Computed values

We ran transition-state theory on rev-vdW-DF2//r²SCAN+rVV10 on the reaction Mo(cht)(CO)3 → Mo(cht)(CO)2* + CO* (Mo(cht)(CO)3 = tricarbonyl(cycloheptatriene)molybdenum) at a full inhibitor layer of 3-hexyne (bound by hexyne → C6H9* + ½ H2; 3.4 per nm²), less one molecule per cell, on W(110) (clean surface) (1.48 nm² surface unit cell, gas-phase pressure of 10 Pa) (remark: not checked against measurements; a spectator ligand has slipped on or left its metal; from a constrained structure, not a true saddle; the rate leaves out the wait in a deeper state, so may be far too fast; the top may be a constrained point on the way into the layer; with estimated vibrations) and found that its lg(k_rev/s⁻¹), T = 250 °C is -8.8.